First-principles data

Task: estimate the r2SCAN+rVV10 result for BaAgBi in P63/mmc.
Answer: ρ_calc 7.69 g cm⁻³, E_compound − E_competing phases -53 meV/atom, cohesive energy of the solid 3.44 eV/atom and total DOS at the Fermi energy 0.00 per eV per atom

Q: What does r2SCAN give for Ba3SrSb2O9 in P-1?
A: The ρ_calc is 5.99 g cm⁻³, the E_compound − E_competing phases is -42 meV/atom and the cohesive energy of the solid is 5.11 eV/atom.

Q: What does r2SCAN+rVV10 give for intermetallic Hf2Hg in I4/mmm?
A: The ρ_calc is 14.53 g cm⁻³, the E_compound − E_competing phases is -37 meV/atom, the cohesive energy of the solid is 4.90 eV/atom and the total DOS at the Fermi energy is 0.70 per eV per atom.

Q: What does r2SCAN+D4 give for YSb24As7S48 in Cm?
A: The ρ_calc is 4.35 g cm⁻³ and the E_compound − E_competing phases is 18 meV/atom.

Q: What does r2SCAN give for the calcium aluminum oxide Ca2Al2O5 in Ima2?
A: The ρ_calc is 3.51 g cm⁻³, the E_compound − E_competing phases is -1 meV/atom and the cohesive energy of the solid is 6.15 eV/atom.
Experiment gives it a density of 3.481 g/cm³ (X-ray density).

Q: What does r2SCAN give for the platinum arsenide PtAs2 in Pa-3?
A: The ρ_calc is 10.56 g cm⁻³, the E_compound − E_competing phases is -327 meV/atom and the cohesive energy of the solid is 4.39 eV/atom.
Experimentally, it has a density of 10.58 g/cm³ (sperrylite, 298 K).

Q: What does HSE06+D3 give for Pb16O15Te in P1 (spin polarisation off)?
A: The ρ_calc is 9.09 g cm⁻³.

Task: estimate the rev-vdW-DF2 result for Ni2AsTe2 in P63/mmc.
Answer: ρ_calc 7.62 g cm⁻³, E_compound − E_competing phases 8 meV/atom and total DOS at the Fermi energy 0.68 per eV per atom

Q: What does r2SCAN give for the zirconium molybdenum carbide Zr3MoC4 in Pm-3m?
A: The ρ_calc is 7.06 g cm⁻³, the cohesive energy of the solid is 7.31 eV/atom and the total DOS at the Fermi energy is 0.357 per eV per atom.

Q: What does PBEsol give for the magnesium cobalt tin germanide Mg16Co15SnGe16 in I-42m?
A: The ρ_calc is 5.73 g cm⁻³, the E_compound − E_competing phases is 39 meV/atom and the total DOS at the Fermi energy is 0.57 per eV per atom.

Q: What does r2SCAN+rVV10 give for the rhodium thallium lead sulfide Rh3TlPbS2 in R-3m?
A: The ρ_calc is 10.06 g cm⁻³, the E_compound − E_competing phases is -36 meV/atom, the cohesive energy of the solid is 4.63 eV/atom and the total DOS at the Fermi energy is 0.04 per eV per atom.

Task: estimate the optB86b-vdW result for ilmenite-type KSbO3.
Answer: ρ_calc 4.45 g cm⁻³ and E_compound − E_competing phases -83 meV/atom

Q: What does r2SCAN give for intermetallic NaTl in Fd-3m?
A: The ρ_calc is 7.19 g cm⁻³, the E_compound − E_competing phases is -16 meV/atom, the cohesive energy of the solid is 1.75 eV/atom and the total DOS at the Fermi energy is 0.26 per eV per atom.

Q: What does r2SCAN+rVV10 give for Ag2Al2Te3S in C2?
A: The ρ_calc is 5.14 g cm⁻³, the E_compound − E_competing phases is 37 meV/atom and the cohesive energy of the solid is 3.55 eV/atom.

Task: estimate the PBEsol result for intermetallic Ba3Al2Sn2 in Immm.
Answer: ρ_calc 4.83 g cm⁻³, E_compound − E_competing phases 14 meV/atom and total DOS at the Fermi energy 0.40 per eV per atom

Q: What does r2SCAN give for MgGeTeO6 in P312?
A: The ρ_calc is 5.47 g cm⁻³, the E_compound − E_competing phases is -2 meV/atom and the cohesive energy of the solid is 4.56 eV/atom.